Crystal  Symmetry  Case  Method  Remark  Result
NaHgSbSe4  #82  in the unit cell of NaHgSbS4  GAM  doubtful  mean electronic dielectric constant ε_∞ 6.727; long-wavelength refractive index n_∞ averaged over polarisation directions 2.594
KHI2  #140  -  SevenNet-0 (machine-learned potential)  -  wavenumber of the lowest-lying optical phonon at the Brillouin zone centre (negative if imaginary) -1102 cm-1